{"formula": "In₂Cd₃GeO₈", "sg": "Cm, No. 8", "xc": "DFT (LDA)", "crystal density [g cm⁻³]": 6.913, "mean nearest-neighbour distance [Å]": 2.043, "lattice constant a [Å]": 18.05, "cell parameter along the b axis [Å]": 3.277, "lattice parameter c [Å]": 6.296, "conventional unit cell angle β [degrees]": 97.92}
{"formula": "SnPtTh", "sg": "F4̄3m, No. 216", "xc": "DFT-PBEsol", "Voigt–Reuss–Hill shear modulus [GPa]": 45.62, "Young's modulus (Voigt–Reuss–Hill average) [GPa]": 121.5, "stiffness matrix element C11 [GPa]": 200.6, "stiffness matrix element C12 [GPa]": 80.28, "stiffness matrix element C44 [GPa]": 37.86}